First-principles data

rearranged configuration of F- and NH-bearing amorphous Si3N4, recoil ejection of NH from the surface, individual trajectory after a 8.585 eV surface-normal kick toward the vacuum on NH as a whole, linked to the slab by 2 N–Si bonds, its N located 0.68 Å below the uppermost atom, 1.16 nm² cell at 0 K | r2SCAN molecular dynamics (remark: a learned potential made the glass) | force pulling the NH fragment back toward the surface at 5.41 fs: 7.41 eV/Å | force pulling the NH fragment back toward the surface at 12.38 fs: 5.67 eV/Å | force pulling the NH fragment back toward the surface at 25.77 fs: 0.20 eV/Å | force pulling the NH fragment back toward the surface at 45.09 fs: 0.57 eV/Å | force pulling the NH fragment back toward the surface at 74.13 fs: 0.23 eV/Å | force pulling the NH fragment back toward the surface at 109.61 fs: 0.00 eV/Å